HSE06 ΔSCF on r²SCAN+rVV10 geometries run on beta-Ga2O3 (010) (clean surface), surface Ga atom (bonded to 5 O; 1.7 Å below the adsorbate-free surface's top heavy atom) beside reacted SiCl4 (split into Cl2Si (on O) and 2 × Cl (on Ga)), adsorbate coverage of 0.73 per nm² (remark: its lab check passed, but had no case like this; the surface is metastable, as it has a lower form; its calibration, in a metal, may not carry over; other products may be lower) finished: Ga 2p3/2 BE (vs. E_vac of the adsorbate-free surface, one-point calibration to experiment) = 1124.11 eV
HSE06 ΔSCF on r²SCAN+rVV10 geometries run on bare GaN(10-10), surface Ga atom (bonded to 3 N, and to N of the adsorbate; level with the adsorbate-free surface's top heavy atom; Ga-N 1.87 to 1.96 Å, Ga-adsorbate N 2.01 Å) beside intact adsorbed Ti(NMe2)4, coverage 1.01 per nm² (remark: its lab check passed, but had no case like this; partly dissociated, with a bond stretched by over 18%; its calibration, in a metal, may not carry over) finished: Ga 2p3/2 BE (vs. E_vac of the adsorbate-free surface, one-point calibration to experiment) = 1121.48 eV
PBEsol ΔSCF on r²SCAN+rVV10 geometries run on (101)-oriented α-cristobalite SiO2 with a single-silanol surface concentration of 4.9 × 10¹⁴ cm⁻², Ga atom (in C4H10GaO3; bonded to O and C, and to 2 O of the surface) of the adsorbed product of the step O-GaEt2* + O3 → O-GaEt(OOOEt)* (earlier: GaEt3 binds at O-H and loses Et as C2H6), adsorbate coverage of 0.61 per nm² (remark: its lab check passed, but had no case like this; its calibration, in a metal, may not carry over; the product may have lower forms) finished: Ga 2p3/2 BE (vs. E_vac of the adsorbate-free surface, one-point calibration to experiment) = 1123.16 eV